First-principles data

compound  system  functional  remark  Hf 4f7/2 core-level binding energy (CLBE, from the surface's pre-adsorption vacuum level, aligned to one measured peak) [eV]
fluorinated monoclinic HfO2(-111), with 18.3 F per nm²  surface Hf atom (bonded to 4 F and 4 O; 2.2 Å below the adsorbate-free surface's top heavy atom) beside intact adsorbed NH3, coverage 0.76 per nm²  HSE06 ΔSCF on r2SCAN+rVV10 geometries  its lab check passed, but had no case like this; the surface is metastable, as it has a lower form; its calibration, in a metal, may not carry over; a bond of the surface opens; less sure for a transition metal in a compound  25.00